Compound	Case	Theory	Remark	Initial-state chemical shift of the Ga 1s binding energy from its mean in the defect-free film [eV]	Initial-state gallium 1s core-electron binding energy minus that of the same atom without the defect [eV]
InGaZnO4 in the amorphous state	Ga atom (bonded to 4 O; 3.58 Å from the defect) at an O vacancy (charge 0; the missing O was bonded to 1 Ga and 3 Zn; nearest metals Zn at 1.7 Å, Zn at 1.8 Å, Ga at 1.8 Å, Zn at 2.6 Å and In at 3.4 Å)	DFT (r2SCAN)	not checked against measurements; a learned potential made the glass; with the core hole its sign may differ	0.09	-0.12